Calculated properties

Calculations on the dissociation of adsorbed H2 into 2 adsorbed H atoms on Ir(111) at an EtCp coverage of 1.2 nm⁻² (simulation cell of 1.61 nm² in the surface plane) with r2SCAN+rVV10//rev-vdW-DF2 (remark: the same calculation in rev-vdW-DF2 missed its lab check on clean surfaces' barriers; the saddle is mainly another motion than the bond's breaking) yield an activation barrier relative to the adsorbed reactant of 0.06 eV, a reverse activation barrier from the separately adsorbed products of 0.90 eV and a transition-state energy relative to the gas-phase reactant of -0.03 eV.

With r2SCAN+rVV10//rev-vdW-DF2, we obtain for CCHCHCH(C)O* dissociation into CCHCHCHO* and C* on Ru(10-11) (remark: the same calculation in rev-vdW-DF2 missed its lab check) an activation barrier relative to the adsorbed reactant of 0.67 eV.

Calculations on the surface reaction SiF3N(CH3)2_ads → SiF2N(CH3)2_ads + F_ads on NiSi(111), Ni/Si termination with optB88-vdW//rev-vdW-DF2 (remark: the same calculation in rev-vdW-DF2 missed its lab check; the saddle is mainly another motion than the bond's breaking) yield an activation barrier relative to the adsorbed reactant of 0.49 eV and a transition-state energy relative to the gas-phase reactant of -0.23 eV.

Calculations on HCOOH* → HCOO* + H* on Mo(110) precovered with 10.7 F/nm² (simulation cell of 1.12 nm² in the surface plane) with r2SCAN+rVV10//rev-vdW-DF2 (remark: the same calculation in rev-vdW-DF2 missed its lab check on clean surfaces' barriers; the layer rearranges into a higher form than its reference, and a lower one may exist; the layer has a lower arrangement that the search missed; the barrier may be too high, as the path starts above the reactants' lowest state) yield an activation barrier relative to the adsorbed reactant of 0.94 eV and a reverse activation barrier from the separately adsorbed products of 2.05 eV.

With r2SCAN+rVV10//rev-vdW-DF2, we obtain for the reaction Mo((CH3)3CN)2(HN(CH3)2)N* → Mo((CH3)3CN)2N* + HN(CH3)2* on Mo/N-terminated β-Mo2N(001) (remark: the same calculation in rev-vdW-DF2 missed its lab check; the program warned about an electronic state) an activation barrier relative to the adsorbed reactant of 0.23 eV.

Calculations on the reaction Ni(CH2CHCH2)(Cp)* → Ni(Cp)* + CH2CHCH2* on Si-terminated NiSi2(111) with r2SCAN+rVV10//rev-vdW-DF2 (remark: the same calculation in rev-vdW-DF2 missed its lab check; DFT didn't follow the whole path) yield an activation barrier relative to the adsorbed reactant of 0.43 eV and a transition-state energy relative to the gas-phase reactant of -1.51 eV.

With RPBE//rev-vdW-DF2, we obtain for the dissociation step *Al(CH3)ClF → *AlClF + *CH3 on the (110) facet of RhAl terminated by both Al and Rh an activation barrier relative to the adsorbed reactant of 0.34 eV and a transition-state energy relative to the gas-phase reactant of -0.65 eV.

Calculations on *CHNH2 → *CHNH + *H over W(110) with r2SCAN+rVV10//rev-vdW-DF2 (remark: the same calculation in rev-vdW-DF2 missed its lab check) yield an activation barrier relative to the adsorbed reactant of 0.76 eV.

Calculations on SiBr3CH3* → SiBr2CH3* + Br* on the Si-terminated tetragonal WSi2(112) surface with RPBE//rev-vdW-DF2 (remark: the reactant is unbound in this method, so this means little) yield an activation barrier relative to the adsorbed reactant of 0.73 eV.

Calculations on CHOH* → COH* + H* on the Si-terminated C54-TiSi2(111) surface with rev-vdW-DF2 (remark: this method missed its lab check) yield an activation barrier relative to the adsorbed reactant of 0.72 eV.

With rev-vdW-DF2, we obtain for *AlHCl2 → *AlCl2 + *H over Rh(111) (remark: this method missed its lab check) an activation barrier relative to the adsorbed reactant of 0.02 eV and a transition-state energy relative to the gas-phase reactant of -2.84 eV.

With optB88-vdW//rev-vdW-DF2, we obtain for the reaction Co(CO)2* → Co(CO)* + CO* on Co/Si-terminated CoSi(100) precovered with 8.5 SiCl per nm² (simulation cell of 1.17 nm² in the surface plane) (remark: the same calculation in rev-vdW-DF2 missed its lab check on clean surfaces' barriers; the layer rearranges into a higher form than its reference, and a lower one may exist; the search may have missed a lower arrangement of the layer; only an estimate, as no saddle converged) an activation barrier relative to the adsorbed reactant of 0.11 eV and a reverse activation barrier from the separately adsorbed products of 1.15 eV.

Calculations on the reaction Al(CH3CH(CH2)CH3)(acac)* → Al(CH3CH(CH2)CH3)* + acac* on Al/Ni-terminated NiAl(110) (acac: acetylacetonate) with rev-vdW-DF2 (remark: this method missed its lab check; DFT didn't follow the whole path) yield an activation barrier relative to the adsorbed reactant of 1.03 eV.

Calculations on the reaction cyclo[CH2CH2CH2CH2CH]* → cyclo[CH2CH2CH2CHCH]* + H* on N-terminated ε-TaN(10-11) with rev-vdW-DF2 (remark: this method missed its lab check) yield an activation barrier relative to the adsorbed reactant of 0.33 eV.

With RPBE//rev-vdW-DF2, we obtain for the reaction CH3CH(CH3)NC(CH3)NC(CH3)CH3* → CH3CH(CH3)NC(CH3)NC(CH2)CH3* + H* on Cu(111) (remark: the reactant is unbound in this method, so this means little) an activation barrier relative to the adsorbed reactant of 0.47 eV.

Calculations on CNH* → CN* + H* on the Si-terminated tetragonal MoSi2(112) surface with rev-vdW-DF2 (remark: this method missed its lab check) yield an activation barrier relative to the adsorbed reactant of 1.18 eV.

Calculations on BN* → B* + N* on Ru/Si-terminated CsCl-type RuSi(110) with rev-vdW-DF2 (remark: this method missed its lab check; the surface itself rearranges; only an estimate, as no saddle converged) yield an activation barrier relative to the adsorbed reactant of 1.37 eV.

With RPBE//rev-vdW-DF2, we obtain for the reaction (Cp)* → cyclo[CCHCHCHCH]* + H* on Si-terminated TiSi(210) (axes b < c < a) an activation barrier relative to the adsorbed reactant of 1.73 eV.

With r2SCAN+rVV10//rev-vdW-DF2, we obtain for the reaction SiI2CH2CHCH2* → SiICH2CHCH2* + I* on Ni-terminated δ-Ni2Si(100) (axes b < a < c) (remark: the same calculation in rev-vdW-DF2 missed its lab check) an activation barrier relative to the adsorbed reactant of 0.01 eV.

With optB88-vdW//rev-vdW-DF2, we obtain for the reaction H2O* → OH* + H* on Al-terminated RuAl(100) (remark: the same calculation in rev-vdW-DF2 missed its lab check) an activation barrier relative to the adsorbed reactant of 0.38 eV and a transition-state energy relative to the gas-phase reactant of -0.22 eV.

Calculations on the reaction IrH(PF3)2* → Ir(PF3)2* + H* on Si-terminated IrSi(011) (axes b < a < c) with rev-vdW-DF2 (remark: this method missed its lab check) yield an activation barrier relative to the adsorbed reactant of 0.42 eV.

With RPBE//rev-vdW-DF2, we obtain for surface decomposition of SiCl4* to SiCl3* + Cl* on the Si termination of Mo3Si(110) (remark: DFT didn't follow the whole path; the reactant is unbound in this method, so this means little) an activation barrier relative to the adsorbed reactant of 0.62 eV.

With rev-vdW-DF2, we obtain for the reaction Al(CH3)2Cl* → Al(CH3)2* + Cl* on Al-terminated γ-TiAl(110) precovered with 8.8 Cl per nm² (1.37 nm² cell) (remark: this method missed its lab check on clean surfaces' barriers; the surface itself rearranges; the layer rearranges into a lower form than its reference; an adsorbed state may be short-lived; the barrier may be far too high, as the path may not begin at the reactant's lowest pose; counts from the reactant's rearranged layer; the search may have missed a lower arrangement of the layer; may include a further rebuilding of the surface; the layer is metastable; getting through the layer probably has a higher barrier) an activation barrier relative to the adsorbed reactant of 1.13 eV.

Calculations on the reaction CH3CC* → CH2CC* + H* on Sc/Si-terminated ScSi(010) (axes c < a < b) with RPBE//rev-vdW-DF2 yield an activation barrier relative to the adsorbed reactant of 0.98 eV.

Calculations on ligand dissociation Ti(N(CH3)2)* → Ti* + N(CH3)2* on the mixed Si/Ti-terminated (0001) face of Ti5Si3 with rev-vdW-DF2 (remark: this method missed its lab check; the program warned about an electronic state) yield an activation barrier relative to the adsorbed reactant of 0.64 eV.

Calculations on the conversion of the SiI2OC(CH3)(CHC(CH3)(O)) adsorbate to acetylacetonate and SiI2 adspecies at the Si-terminated (111) face of CoSi2 (acac: acetylacetonate) with r2SCAN+rVV10//rev-vdW-DF2 (remark: the same calculation in rev-vdW-DF2 missed its lab check) yield an activation barrier relative to the adsorbed reactant of 0.93 eV.

Calculations on the dissociation AlH2(acac)* → AlH2* + acac* on the Al/Co-terminated CoAl(110) surface (acac: acetylacetonate) with r2SCAN+rVV10//rev-vdW-DF2 (remark: the same calculation in rev-vdW-DF2 missed its lab check; a much lower path may exist; the slab's lower magnetic state isn't used) yield an activation barrier relative to the adsorbed reactant of 1.93 eV and a transition-state energy relative to the gas-phase reactant of -2.09 eV.

With rev-vdW-DF2, we obtain for the elementary step Ti(NH2)* → Ti* + NH2* on the N/Ti-terminated TiN(100) slab (remark: this method missed its lab check) an activation barrier relative to the adsorbed reactant of 1.53 eV.

Calculations on Pt(CO)* → Pt* + CO* on the Si-terminated PtSi(011) surface (b < a < c) with RPBE//rev-vdW-DF2 yield an activation barrier relative to the adsorbed reactant of 1.84 eV.

With r2SCAN+rVV10//rev-vdW-DF2, we obtain for surface decomposition of Al(CH3)2ClI* to Al(CH3)2Cl* + I* on the Al termination of Al3Ta(110) (remark: the same calculation in rev-vdW-DF2 missed its lab check; an earlier saddle may be higher; only an estimate, as no saddle converged) an activation barrier relative to the adsorbed reactant of 0.02 eV.